DFT results

- alpha-cristobalite SiO₂ (101) surface, single silanol coverage 4.9 /nm², reaction Ga-O-H* + Hf(NMe2)4 → Ga-O-Hf(NMe2)3* + HNMe2 (next cycle's ligand exchange; following O-H* + GaMe3 → O-GaMe2* + CH4 and then O-GaMe2* + H2O → O-GaMe(OH)* + CH4 and then O-GaMe(OH)* + H2O → O-Ga(OH)2* + CH4; the grafted Ga is bonded to one O and one OH of the surface), cell cross-section 1.63 nm² parallel to the surface: HSE06-D3(BJ)//r²SCAN+rVV10 (remark: r2SCAN+rVV10 missed its lab check on barriers; a barrierless path may exist; a lower path may exist; other bonds change too) activation barrier relative to the start of the reaction pathway 0.46 eV, transition-state energy relative to the separated reactants -1.65 eV, barrier for the back reaction of the adsorbed products 1.31 eV, effective energy barrier including the desorption step (largest climb from any state to any later state) 1.65 eV
- N dopant at the O site of amorphous In-Zn-O with cation ratio In:Zn = 2:1: HSE (remark: a learned potential made the glass; not checked against measurements, and a related check on crystals missed; a single hole may be bound too weakly) standard deviation over sites of the effective correlation energy U 0.57 eV
- dissociation of adsorbed AlCl₂ into adsorbed AlCl and Cl on Ru(0001): RPBE//rev-vdW-DF2 (remark: this method puts whole depositions too far uphill) reaction energy for separately adsorbed reactants and products -0.34 eV
- titanium-doped wurtzite GaN (12.5% of the cation sites) with 4.17% compensating cation vacancies, fully relaxed, single Ga₄₀Ti₆N₄₈ SQS: DFT-LDA (remark: not checked against measurements) a-axis lattice constant 3.171 Å, cell length c 5.131 Å